{"compound": "aluminum arsenide", "space_group": "No. 216", "system": "substitutional Mn on the Al sublattice at an anti-phase boundary on (110), translated along the interface relative to the ideal geometry, total charge -1", "method": "r²SCAN", "distance from Mn to its nearest atom (on the site nearest the fault plane) [Å]": 2.486, "distance from Mn to its nearest atom (far from the fault) [Å]": 2.505}
{"compound": "Ta", "space_group": "Im-3m", "system": "Mn on Ta's site at the 1/2⟨111⟩ edge dislocation, Burgers vector 1/2⟨111⟩, line along ⟨112⟩, glide plane (110), one defect per 8.0 Å of line", "method": "GGA-PBEsol", "distance from Mn to its nearest atom (in the bulk) [Å]": 2.74, "Löwdin charge of Mn (in the bulk) [e]": 0.34}
{"compound": "iridium", "space_group": "No. 225", "system": "substitutional Mn on the Ir site at the 1/2⟨110⟩ 60° dislocation, b = 1/2⟨110⟩, ξ ∥ ⟨110⟩, (111) glide plane, defect repeated periodically every 8.1 Å along the line", "method": "GGA-PBEsol", "distance from Mn to its nearest atom (at the core) [Å]": 2.54, "Löwdin charge of Mn (at the core) [e]": 0.39, "Hirshfeld moment of Mn (at the core) [μB]": 2.23, "distance of its best site from the core's centre [Å]": 6.2, "excess Voronoi volume of its best site in the clean core [%]": -1.8}
{"compound": "rhodium metal", "space_group": "No. 225", "system": "manganese replacing rhodium at the pure edge (1/2)⟨110⟩ dislocation, b = 1/2⟨110⟩, ξ ∥ ⟨112⟩, (111) glide plane, defect repeated periodically every 9.3 Å along the line", "method": "GGA-PBEsol", "distance from Mn to its nearest atom (at the core) [Å]": 2.49, "Löwdin charge of Mn (at the core) [e]": 0.48, "Hirshfeld moment of Mn (at the core) [μB]": 2.58, "distance of its best site from the core's centre [Å]": 2.9, "excess Voronoi volume of its best site in the clean core [%]": -2.1}
{"compound": "aluminum", "space_group": "No. 225", "system": "manganese replacing aluminum at the pure edge (1/2)⟨110⟩ dislocation, b = 1/2⟨110⟩, ξ ∥ ⟨112⟩, (111) glide plane, defect repeated periodically every 9.8 Å along the line", "method": "GGA-PBEsol", "distance from Mn to its nearest atom (in the bulk) [Å]": 2.75, "Löwdin charge of Mn (in the bulk) [e]": 0.56, "Hirshfeld moment of Mn (in the bulk) [μB]": 1.96}
{"compound": "W", "space_group": "Im-3m", "system": "Mn on W's site at the 1/2⟨111⟩ screw dislocation, Burgers vector 1/2⟨111⟩, line along ⟨111⟩, one defect per 8.2 Å of line", "method": "GGA-PBEsol", "distance from Mn to its nearest atom (in the bulk) [Å]": 2.71, "Löwdin charge of Mn (in the bulk) [e]": 0.44, "Hirshfeld moment of Mn (in the bulk) [μB]": 1.80}